Simulation summary

| Formula | Space group | Method | net spin moment [Bohr magnetons per atom] |
|---|---|---|---|
| Co3GeSi5 | P-3m1, #164 | r²SCAN | 0.00 |